Compound  Space group  Theory  Result
smithsonite (ZnCO3)  R-3c  r²SCAN  B/G 2.34; longitudinal wave speed cL 6.91 km/s; shear-wave speed cs 3.61 km/s; Debye sound velocity vD 4.03 km/s; θD 570 K; κph,min 1.8 W/m-K
K3CeF8  Pm-3m  r²SCAN  unscreened intraband plasma energy 0.60 eV; energy of the lowest plasmon mode 0.80 eV; αs (opaque sample) 94 %; fraction of daylight transmitted by a 10-nm-thick film 94 %; average interband contribution to Im(ε) in the 800–2500 nm range 0.82